DFT results

We ran DFT (PBEsol) on Co₇Mn in P4/mmm, no. 123 (biaxially strained by +1.2% in the (001) plane) and found that its lattice strain perpendicular to the (001) planes is -1.306 %.